DFT results

1. Mg2SiGeO6 (space group Cm): AM05 (remark: doubtful: it includes the strain energy of another functional's geometry) mixing energy relative to MgGeO3 and MgSiO3 in the C2/m structure 8.423 meV per atom